formula	case	theory	remark	result
Ir adatom on I-precovered Ir(111) (5.8 I/nm²)	1.03 nm² of surface per periodic cell	rev-vdW-DF2	-	q_Bader(ads) -0.07 e; adsorption-induced work function change 0.01 eV; highest unscaled harmonic adsorbate frequency ω_max 136 cm-1
a-In–Ga–Zn–O with cation ratio In:Ga:Zn = 5:1:6	Zn atom (neighbours O at 1.94, 1.96, 1.98 and 2.06 Å; nearest metal Zn at 2.92 Å; 2.43 Å from the defect) at interstitial H (charge +1; as a hydroxyl; nearest metals Zn at 2.4 Å, Zn at 2.5 Å, In at 2.5 Å, Zn at 2.5 Å and Ga at 2.6 Å)	r²SCAN	not checked against measurements; a learned potential made the glass; without the cell's charged background, about 0.2 eV higher per unit of positive charge; with the core hole its sign may differ	initial-state Zn 1s core-level binding energy shift relative to the Zn average in the defect-free film 0.32 eV; initial-state Zn 1s core-level binding energy shift relative to the same atom in the defect-free structure 0.41 eV
monoclinic hafnium(IV) oxide	iron on the hafnium site, ground-state structure at each charge state q	DD-r²SCAN	the supercell may bias an open shell's anisotropy; not checked against measurements	lowest eigenvalue of the elastic dipole tensor in charge state -1, with the Fermi level at the VBM (positive for lattice expansion) -7.3 eV; intermediate principal component of the defect elastic dipole in charge state -1, Fermi energy at the valence-band maximum, positive for a defect that expands the host -1.7 eV; most positive principal value of the elastic dipole tensor for charge state -1, Fermi level pinned at the VBM (positive for an expansive defect) 0.5 eV
alpha-aluminum(III) oxide	germanium on the aluminum site neighboring a hydrogen interstitial, charge +1, spin 1/2, about C1 symmetry, nucleus: O with 1 H at 0.99 Å and 3 Al at 1.90 to 2.08 Å, 2.45 Å from the atom with the most spin	r²SCAN on HSE06 geometries	this charge is never the stable one	e²qQ/h for ¹⁷O -4.96 MHz; Voronoi spin population of the atom 0.044 electrons
α-cristobalite SiO₂ (101) with silanol number αOH = 4.9 nm⁻² (single silanols)	Hf atom (in C7H20HfN3; bonded to 3 N, and to 2 O of the surface) of the adsorbed product of the step O-Hf(NEtMe)3* + MeNH2 → O-Hf(NHMe)(NEtMe)2* + HNEtMe (earlier: Hf(NEtMe)4 binds at O-H and loses NEtMe as HNEtMe), coverage 0.61 × 10¹⁴ cm⁻²	PBEsol ΔSCF on r²SCAN+rVV10 geometries	not checked against measurements; the product may have lower forms; less sure for a transition metal in a compound	Hf 4f7/2 binding energy shift relative to Hf bonded to 4 N in gas-phase Hf(NEtMe)4 0.81 eV
dissociation of adsorbed CH₃CH(CH₃)CH₃ into adsorbed CH₃C(CH₃)CH₃ and H on the Hf/N-terminated HfN(100) surface	-	rev-vdW-DF2	this method missed its lab check; the program warned about an electronic state	Ea from the adsorbed reactant 1.47 eV; apparent activation energy relative to the gas-phase reactant 1.04 eV
a-In–Ga–Zn–O with cation ratio In:Ga:Zn = 1:1:2	Zn atom (bonded to 4 O; 3.17 Å from the defect) at an O vacancy (charge 0; the missing O was bonded to 1 Ga and 2 Zn; nearest metals Ga at 1.5 Å, Zn at 1.6 Å, Zn at 1.7 Å, Zn at 3.2 Å and Ga at 3.3 Å)	HSE06 on r²SCAN geometries	such values missed their lab check; a learned potential made the glass	nuclear quadrupole coupling constant C_Q of ⁶⁷Zn -25.7 MHz
amorphous InGaZnO4 of low density (5.24 g/cm³)	O atom (neighbours Ga at 1.87 Å (which has 4 O), Zn at 1.89 Å (3 O), Zn at 2.06 Å (4 O), Zn at 2.12 Å (4 O); 3.26 Å from the defect) at an O vacancy (charge +2; the missing O was bonded to 2 Ga and 2 Zn; nearest metals Zn at 1.8 Å, Zn at 2.5 Å, Ga at 2.5 Å, Ga at 2.6 Å and Zn at 3.5 Å)	LAK on r²SCAN geometries	such values missed their lab check; a learned potential made the glass; includes a lasting rearrangement of the glass; the sign means little, as η is near 1	NQCC C_Q for ¹⁷O 2.54 MHz; electric-field-gradient (EFG) asymmetry η 0.92
a-In–Ga–Zn–O with cation ratio In:Ga:Zn = 1:3:6	O atom (bonded to 1 In, 1 Ga and 1 Zn at 1.87 to 2.12 Å), quenched, defect-free, sample ID 1	LAK on r²SCAN geometries	such values missed their lab check; a learned potential made the glass	NQCC C_Q for ¹⁷O 4.29 MHz
ring-opening reaction of cyclo[C(C)CHCHCHCH]* to adsorbed CHCHCHCHCC over Mo(110)	-	harmonic transition-state theory on r²SCAN+rVV10//rev-vdW-DF2	the same calculation in rev-vdW-DF2 missed its lab check on barriers	log10 of the rate constant of the forward reaction in s⁻¹ at 200 °C 8.9; log10 of the rate constant of the forward reaction in s⁻¹ at 300 °C 9.6; log10 of the rate constant of the forward reaction in s⁻¹ at 400 °C 10.1; log10(k_rev/s⁻¹) at 300 °C 3.4
reaction Rh(EtCp)(cod)(g) + 0.9911 chd(g) → Rh(s) + 2.743 cyclo[C(CHCH3)CHCHCHCH](g) + 1.746 CH4(g)	chd: 1,3-cyclohexadiene, cod: 1,5-cyclooctadiene	optB88-vdW//rev-vdW-DF2	this method missed its lab check, putting depositions too far uphill	electronic reaction energy ΔEr 1.10 eV; reaction free energy at 200 °C with each gas at 1 bar -1.47 eV; reaction free energy at 300 °C with each gas at 1 bar -1.95 eV; reaction free energy at 400 °C with each gas at 1 bar -2.43 eV
Si₂₈B₆P₄O₇₅ model of BPSG with three B and two P for every 14 Si	one HCl molecule, site of lowest insertion energy in one supercell, nearest atom of the unperturbed glass 2.67 Å from its center, tightest contact H–O 1.48 Å	r²SCAN on r²SCAN+rVV10 geometries	not checked against measurements; the glass is a bond-switching model; for the intact gas, which may also react with the glass	solution energy E_sol (gas-phase reference, negative = bound) -0.33 eV